Simulation summary

Calculations on Y3MoO6 (R-3) with r2SCAN+DMFT at 600 K, paramagnetic yield a maximum instantaneous local moment along a single axis (DMFT) of 2.93 μ_B, a largest long-lived local moment along one axis in paramagnetic DMFT of 2.78 μ_B and a DMFT band gap in the paramagnetic phase of 1.76 eV.
With DFT (r2SCAN), we obtain for Pd4InSi(100) (Pnma) a γ_surf of 1.40 J/m².
With r2SCAN+rVV10, we obtain for RbV5Se8 (C2/m) a formation energy of -1.08 eV per atom.
With DFT (r2SCAN), we obtain for LiGaO2 (lithium gallate) (P4/nmm) a theoretical smallest direct gap of 3.05 eV. As measured, LiGaO2 (orthorhombic, Pna21) has a band gap of 5.6 eV.
With DFT (r2SCAN), we obtain for Al2IrO6 (P321) a total magnetic moment per atom of 0.00 μB per atom.
With DFT (r2SCAN), we obtain for the (111) surface of Li3Cu13 (Im-3m) a γ_surf of 1.31 J/m².
Calculations on Mg3ZrCu8 (P3m1) with DFT (r2SCAN) yield a volume of 14.1 Å³ per atom.
With derived from r2SCAN and from AFQMC on cohesion (with the RPA's size correction), we obtain for Ba2Ca(BO3)2 (C2/m) an E_coh/V (AFQMC) of 0.4522 eV/Å³.